The 24 Zn atoms in non-crystalline InGaZnO₄ (quenched sample no. 3, free of defects) was studied in DFT (r2SCAN) (remark: not checked against measurements; a learned potential made the glass), where its initial-state Zn 1s core-electron binding energy (CEBE) relative to the mean of all Zn atoms, averaged across the 14 with bonds to 4 O equals 0.03 eV and its initial-state Zn 1s core-electron binding energy (CEBE) relative to the mean of all Zn atoms, averaged across the 9 with bonds to 5 O equals -0.07 eV.